First-principles data

According to r2SCAN+D3(BJ), a sheet of Ag2BrCl3 (Pm) (1 layer) has an electronic DOS in a window of about ±0.2 eV centered on the Fermi energy of 1.089 states/eV per atom.
At the GGA-PBEsol level, Ag2Al (001) (C2/c, No. 15) (6.9 Å slab) (remark: doubtful) shows an electronic DOS in a window of about ±0.2 eV centered on the Fermi energy of 0.519 states/eV per atom.
At the HSE06 hybrid DFT level, Ba2SrAg (010) (Pnma, No. 62) (11.1 Å slab) shows an electronic DOS in a window of about ±0.2 eV centered on the Fermi energy of 1.142 states/eV per atom.
According to r2SCAN meta-GGA, Ir2Co3 (I4/mmm, No. 139) has an electronic DOS in a window of about ±0.2 eV centered on the Fermi energy of 1.065 states/eV per atom, a DOS spin polarization near E_F of -44.20 % and a max. atomic spin moment m_s of 2.068 μ_B.
At the r2SCAN meta-GGA level, Y3PSb2 (100) (I4/mmm, No. 139) (10.5 Å slab) (remark: doubtful) shows an electronic DOS in a window of about ±0.2 eV centered on the Fermi energy of 0.274 states/eV per atom.
At the r2SCAN meta-GGA level, Y4CTe2 (001) (C2/m, No. 12) (7.3 Å slab) (remark: doubtful: the average over energy may be far from the value at the Fermi level itself, and can even change the other way) shows an electronic DOS in a window of about ±0.2 eV centered on the Fermi energy of 0.615 states/eV per atom.
At the r2SCAN+D3(BJ) level, CaZn3Al (100) (I4mm, No. 107) (6.2 Å slab) shows an electronic DOS in a window of about ±0.2 eV centered on the Fermi energy of 0.588 states/eV per atom.
According to r2SCAN+rVV10, IrNiSn4 (101) (P4/mmm, No. 123) (10.9 Å slab) has an electronic DOS in a window of about ±0.2 eV centered on the Fermi energy of 0.283 states/eV per atom.
According to GGA-PBEsol, a (110) film of CaMgAuIn (about 12 Å thick (on the ordered crystal's own axes), with Zn for the outermost In) (remark: doubtful) has an electronic DOS in a window of about ±0.2 eV centered on the Fermi energy of 0.594 states/eV per atom.
According to r2SCAN+SOC, Ta4Nb3 (0001) (R-3m, No. 166) (13.2 Å slab) has an electronic DOS in a window of about ±0.2 eV centered on the Fermi energy of 1.184 states/eV per atom.
At the GGA-PBEsol level, SrMgZn2Si2 (P-3m1, No. 164) shows an electronic DOS in a window of about ±0.2 eV centered on the Fermi energy of 0.223 states/eV per atom, a G_Hill of 33.64 GPa, a Hill Young's modulus E_H of 84.89 GPa, an elastic constant C11 of 141.0 GPa, an elastic constant C12 of 45.69 GPa and an elastic constant C13 of 40.38 GPa.
According to HSE06 hybrid DFT, AuCu2Zn (110) (Pmmm, No. 47) (4.4 Å slab) (remark: doubtful) has an electronic DOS in a window of about ±0.2 eV centered on the Fermi energy of 0.275 states/eV per atom.
At the GGA-PBEsol level, Ag4Zn2Ga5 (001) (C2/m, No. 12) (6.3 Å slab) (remark: doubtful) shows an electronic DOS in a window of about ±0.2 eV centered on the Fermi energy of 0.416 states/eV per atom.
According to r2SCAN meta-GGA, Ir3Ni7 (110) (C2/m, No. 12) (10.4 Å slab) has an electronic DOS in a window of about ±0.2 eV centered on the Fermi energy of 1.767 states/eV per atom.
At the r2SCAN meta-GGA level, Ba2Sr3Pd (010) (Immm, No. 71) (11.9 Å slab) shows an electronic DOS in a window of about ±0.2 eV centered on the Fermi energy of 0.962 states/eV per atom.
According to r2SCAN+SOC, SrLaAg2Ge2 (11-20) (P-3m1, No. 164) (4.5 Å slab) (remark: doubtful) has an electronic DOS in a window of about ±0.2 eV centered on the Fermi energy of 0.764 states/eV per atom.
At the r2SCAN meta-GGA level, TiIrCoAl (110) (P4mm, No. 99) (10.6 Å slab) shows an electronic DOS in a window of about ±0.2 eV centered on the Fermi energy of 0.394 states/eV per atom.
At the HSE06+D3(BJ) level, a nanosheet of Nb2CSe2 (P-3m1, No. 164) (2-layer) shows an electronic DOS in a window of about ±0.2 eV centered on the Fermi energy of 0.170 states/eV per atom.
At the r2SCAN meta-GGA level, a (11-20)-oriented film of La2PtPd (~8 Å slab cut parallel to {110} of the cubic parent structure, with Gd occupying the outermost La sites) (remark: doubtful) shows an electronic DOS in a window of about ±0.2 eV centered on the Fermi energy of 0.618 states/eV per atom.
At the r2SCAN meta-GGA level, a (010)-oriented film of Y2CuTe (approximately 11 Å thick, indexed in the ordered unit cell, with S on the outermost Te sites) shows an electronic DOS in a window of about ±0.2 eV centered on the Fermi energy of 0.670 states/eV per atom.
According to AM05, a (10-10) film of La3In2Ge (about 9 Å thick (on the ordered crystal's own axes), with Ga for the outermost In) has an electronic DOS in a window of about ±0.2 eV centered on the Fermi energy of 0.716 states/eV per atom.
At the GGA-PBEsol level, the (100) surface of AuSn4Sb2 (C2/m) (11.9 Å film) (remark: doubtful) shows an electronic DOS in a window of about ±0.2 eV centered on the Fermi energy of 0.465 states/eV per atom.
According to HSE12s, the (11-20) surface of NbAuAl (P-6m2) (8.7 Å film) has an electronic DOS in a window of about ±0.2 eV centered on the Fermi energy of 0.365 states/eV per atom.
At the GGA-PBEsol level, a (100)-oriented film of Ti7Nb3 (approximately 13 Å thick, indexed in the ordered unit cell, with Ta on the outermost Ti sites) shows an electronic DOS in a window of about ±0.2 eV centered on the Fermi energy of 1.683 states/eV per atom.
According to r2SCAN meta-GGA, Ta5Rh4Pt (101) (P4/mmm, No. 123) (8.4 Å slab) has an electronic DOS in a window of about ±0.2 eV centered on the Fermi energy of 0.754 states/eV per atom.
At the HSE06 hybrid DFT level, Rh3In4 (10-11) (R-3m, No. 166) (11.5 Å slab) shows an electronic DOS in a window of about ±0.2 eV centered on the Fermi energy of 0.510 states/eV per atom.
According to HSE06 hybrid DFT, Rb4Hg2O (010) (C2/m, No. 12) (4.2 Å slab) has an electronic DOS in a window of about ±0.2 eV centered on the Fermi energy of 0.543 states/eV per atom.
According to r2SCAN meta-GGA, HfPd3 (0001) (R-3m, No. 166) (4.6 Å slab) has an electronic DOS in a window of about ±0.2 eV centered on the Fermi energy of 0.556 states/eV per atom.
At the rev-vdW-DF2 level, Pd3In (0001) (P6_3/mmc, No. 194) (20.4 Å slab) shows an electronic DOS in a window of about ±0.2 eV centered on the Fermi energy of 0.841 states/eV per atom.
According to r2SCAN meta-GGA, CaLa4N4 (001) (I4/m, No. 87) (10.5 Å slab) has an electronic DOS in a window of about ±0.2 eV centered on the Fermi energy of 0.381 states/eV per atom.
At the GGA-PBEsol level, a (0001)-oriented film of RuIr2Co2 (approximately 10 Å thick, indexed in the ordered unit cell, with Cu on the outermost Ir sites) shows an electronic DOS in a window of about ±0.2 eV centered on the Fermi energy of 1.091 states/eV per atom, a DOS spin polarization near E_F of -37.12 % and a max. atomic spin moment m_s of 1.172 μ_B.
At the GGA-PBEsol level, V2CS (11-20) (R-3m, No. 166) (6.1 Å slab) shows an electronic DOS in a window of about ±0.2 eV centered on the Fermi energy of 0.816 states/eV per atom, a DOS spin polarization near E_F of 5.58 % and a max. atomic spin moment m_s of 0.639 μ_B.